Computed values

GGA-PBEsol predicts that the La-Au compound LaAu3 (P6_3/mmc, no. 194) has a formation energy of -0.65 eV per atom.
optB88-vdW predicts that CsSnI2Cl (P4/mmm) has a formation energy of -1.40 eV per atom.
PET-MAD-S 1.6+D3(BJ) (machine-learned potential) gives HfSSe (C2/m, no. 12) a formation energy of -1.72 eV per atom.
GGA-PBEsol gives NbWC2 (niobium tungsten carbide) (P4/mmm, no. 123) a formation energy of -0.23 eV per atom.